DFT results

| formula | case | method | remark | result |
|---|---|---|---|---|
| α-cristobalite SiO2(101) with 2.4 OSiMe3 and 2.4 OH per nm² | band of the C-H stretch of CH3 bonded to Si (one mode per cell) at the reacting site after the step O-H* + HfCl4 → O-HfCl3* + HCl, 1.6 nm² cell | DFT (PBEsol) | such values missed their lab check in r2SCAN+rVV10; one of several forms of this termination; the product may have lower forms | harmonic vibrational wavenumber ν̃ 3014 1/cm |
| hydroxylated m-HfO2(-111) with 2.3 terminal and 2.3 bridging OH groups per nm² | gain peak (mostly the bend of OH bonded to two Hf) in the infrared difference spectrum (after less before, reacting groups only, field normal to the surface, 20 cm-1 line width) of the step O-H* + O-Hf(OH)3* → (O)2Hf(OH)2* + H2O (earlier: HfCl4 binds at O-H and loses Cl as HCl, then H2O replaces the grafted group's Cl with OH, releasing HCl (three times)), cell area 1.3 nm² | r2SCAN+rVV10 | such values missed their lab check in r2SCAN+rVV10; the product may have lower forms | harmonic vibrational wavenumber ν̃ 1076 1/cm |
| amorphous InGaZnO4 with 6.9 OH/nm² | band of the Ga-O stretch of OH bonded to Ga (the lower in wavenumber of 2 such; one mode per cell) at the reacting site before the step O-H* + O-AlMe2* → (O)2AlMe* + CH4 (earlier: AlMe3 monomer binds at O-H and loses Me as CH4), cell area 1.2 nm² | r2SCAN+rVV10 | such values missed their lab check in r2SCAN+rVV10; one small patch, and a learned potential made the glass; noisy force constants | harmonic vibrational wavenumber ν̃ 620 1/cm |
| alpha-aluminium oxide | C–Si defect pair (C_{O}–Si_{Al}), charge 0, C1 symmetry, local vibrational mode: the only one, mainly a stretch of Si-C | HSE06 at r2SCAN's lattice | its lab check passed, but had no case like this | ω_harm 1003 1/cm |
| (111) face of silicon with one OH grafted onto each outermost silicon atom | band of the O-H stretch of weakly hydrogen-bonded OH bonded to Si (one mode per cell) at the reacting site after the step O-H* + MoO2Cl2 → O-MoO2Cl* + HCl, cell area 1.2 nm² | DFT (PBEsol) | an idealized termination; the product may have lower forms | harmonic vibrational wavenumber ν̃ 3499 1/cm |
| AlN(10-10) with OH and H coadsorbed one per site on all first-layer Al and N atoms respectively | band of the Al-O stretch of OH bonded to Al (mixed with the bend of OH bonded to Al; motion of the slab's own bonds; 4 modes per cell) at the reacting site before the step O-H* + MoO2Cl2 → O-MoO2Cl* + HCl, cell area 0.9 nm² | DFT (PBEsol) | - | harmonic freq. (intensity-weighted avg.) 764 1/cm |
| OH/NH-terminated β-Si3N4(0001) (6.0 OH nm⁻², 6.0 NH nm⁻²) | band of the O-H stretch of hydrogen-bonded OH bonded to Si (3 modes per cell) at the reacting site before the step O-H* + HfCl4 → O-HfCl3* + HCl, cell area 1.5 nm² | DFT (PBEsol) | such values missed their lab check in r2SCAN+rVV10 | harmonic freq. (intensity-weighted avg.) 3276 1/cm |